DFT results

According to r2SCAN meta-GGA, AsP in C2/m (at 0.5 GPa) has a density of states within about 0.2 eV of the Fermi energy of 0.219 states/eV per atom and an average Fermi velocity of 9.173 10⁵ m/s.
According to DFT (PBEsol), Mg3Au4Al in I4/mmm, No. 139 has a calculated electronic band gap of 0.00 eV.
According to rMS-RPBEl, a 2D sheet of Sn2SeTe has a reciprocal of the direction-averaged inverse hole effective mass of 0.090 mₑ.
At the r2SCAN meta-GGA level, Pd3Se4 in Fd-3m, No. 227 (in the unit cell of Mn3Se4) shows a density of states within about 0.4 eV of the Fermi energy of 0.520 states/eV per atom, a Voigt–Reuss–Hill shear modulus of 17.23 GPa, a Young's modulus (Voigt–Reuss–Hill average) of 47.93 GPa, an elastic stiffness constant C11 of 93.25 GPa, an elastic stiffness constant C12 of 62.77 GPa and an elastic stiffness constant C44 of 18.71 GPa.